| formula | symmetry | theory | result | experiment |
|---|---|---|---|---|
| rhombohedral YBiTe3 | R3m | GGA-PBE | ρ 6.27 g cm⁻³; decomposition energy (negative if stable) 27 meV/atom; cohesive energy per atom 3.61 eV/atom | YBiTe3 (Bi2Te2S type, R-3m): density 6.7 g/cm³ (X-ray density) |
| Li2Ca2Cu3As3 | P63/mmc | r2SCAN+rVV10 | ρ 4.84 g cm⁻³; decomposition energy (negative if stable) 0 meV/atom; cohesive energy per atom 3.73 eV/atom | - |
| L12 NbRu3 | - | GGA-PBE | ρ 11.14 g cm⁻³; decomposition energy (negative if stable) -38 meV/atom; cohesive energy per atom 6.95 eV/atom; Fermi-level density of states 1.11 per eV per atom | - |
| kesterite Cu2ZnGeS4 | I-4 | r2SCAN+rVV10 | ρ 4.46 g cm⁻³; decomposition energy (negative if stable) -7 meV/atom; cohesive energy per atom 3.86 eV/atom | Cu2ZnGeS4 (orthorhombic, Pmn21): density 4.37 g/cm³ |